First-principles data

When L10 NiFe is calculated with DFT-r2SCAN (remark: not the ground state), the N(E) within ~0.4 eV of E_F is 0.820 states/eV per atom, the spin polarization near the Fermi level is 0.58 % and the highest spin moment of any atom is 2.945 Bohr magnetons. When Fe0.5Ni0.5 (alloy, Fm-3m) is measured, the ordered moment is 2.6 μB (for Fe, neutron diffraction and magnetometry).